{"compound": "NaCu2O2", "space_group": "Pnma", "method": "DFT-r2SCAN", "stabilisation energy of spiral magnetic order with respect to the lowest-energy collinear order [meV per magnetic atom]": 0.4}
{"compound": "Cd3IrO6", "space_group": "P-31c", "method": "DFT-r2SCAN", "stabilisation energy of spiral magnetic order with respect to the lowest-energy collinear order [meV per magnetic atom]": 2.3, "twist rate of the spin spiral [° per nm]": 430, "spin-spiral period [Å]": 8, "canting angle from collinear alignment of the spin spiral's closest spins that rotate relative to each other [deg]": 60}
{"compound": "Mn3WO6", "space_group": "R-3", "method": "r2SCAN+U", "stabilisation energy of spiral magnetic order with respect to the lowest-energy collinear order [meV per magnetic atom]": 0.8, "twist rate of the spin spiral [° per nm]": 161, "spin-spiral period [Å]": 22, "canting angle from collinear alignment of the spin spiral's closest spins that rotate relative to each other [deg]": 85}
{"compound": "W2O5", "space_group": "Cm", "method": "r2SCAN+U", "stabilisation energy of spiral magnetic order with respect to the lowest-energy collinear order [meV per magnetic atom]": 1.1, "twist rate of the spin spiral [° per nm]": 160, "spin-spiral period [Å]": 23, "canting angle from collinear alignment of the spin spiral's closest spins that rotate relative to each other [deg]": 86}
{"compound": "Na8ZnMn2O3F8", "space_group": "P3m1", "method": "r2SCAN+U", "stabilisation energy of spiral magnetic order with respect to the lowest-energy collinear order [meV per magnetic atom]": 12.0, "twist rate of the spin spiral [° per nm]": 738, "spin-spiral period [Å]": 5, "canting angle from collinear alignment of the spin spiral's closest spins that rotate relative to each other [deg]": 60}
{"compound": "Sr2IrO5", "space_group": "Pna21", "method": "DFT-r2SCAN", "stabilisation energy of spiral magnetic order with respect to the lowest-energy collinear order [meV per magnetic atom]": 1.6, "twist rate of the spin spiral [° per nm]": 229, "spin-spiral period [Å]": 16, "canting angle from collinear alignment of the spin spiral's closest spins that rotate relative to each other [deg]": 62}
{"compound": "ErMnSi", "space_group": "Pnma", "method": "DFT-r2SCAN", "stabilisation energy of spiral magnetic order with respect to the lowest-energy collinear order [meV per magnetic atom]": 0.0, "twist rate of the spin spiral [° per nm]": 0, "canting angle from collinear alignment of the spin spiral's closest spins that rotate relative to each other [deg]": 0.00}
{"compound": "mullite-type Bi2Fe4O9", "method": "r2SCAN+U", "stabilisation energy of spiral magnetic order with respect to the lowest-energy collinear order [meV per magnetic atom]": 0.0, "canting angle from collinear alignment of the spin spiral's closest spins that rotate relative to each other [deg]": 0.00, "twist rate of the spin spiral [° per nm]": 0}
{"compound": "Rb7Li5Cd3Mn2Fe2Se14", "space_group": "Cm", "method": "r2SCAN+rVV10", "stabilisation energy of spiral magnetic order with respect to the lowest-energy collinear order [meV per magnetic atom]": 3.1, "twist rate of the spin spiral [° per nm]": 367, "spin-spiral period [Å]": 10, "canting angle from collinear alignment of the spin spiral's closest spins that rotate relative to each other [deg]": 77}
{"compound": "Gd2Ni2O5", "space_group": "P4/mmm", "method": "r2SCAN+U", "stabilisation energy of spiral magnetic order with respect to the lowest-energy collinear order [meV per magnetic atom]": 0.0, "fractional lowering of the spin-twist energy by competing exchange [%]": 10, "canting angle from collinear alignment of the spin spiral's closest spins that rotate relative to each other [deg]": 0.00, "twist rate of the spin spiral [° per nm]": 0}